r2SCAN+rVV10 gives Li4Al3GaO8 (space group P1) (remark: doubtful: it includes the strain energy of another functional's geometry) a mixing enthalpy with respect to Pna21 LiGaO<sub>2</sub> and Pna21 LiAlO<sub>2</sub> of 1.920 meV atom⁻¹.